Calculated properties

formula, space group, system, theory, lattice parameter a [Å], unit cell dimension b [Å], lattice constant c [Å], crystal density [g/cm^3], mean NN distance [Å], shortest bond length from Ge to its first coordination sphere [Å]
GeSi₂, "Cm, no. 8", -1% uniaxial strain along [010], DFT (PBEsol), 20.28, 3.856, 6.756, 3.439, 2.366, 2.373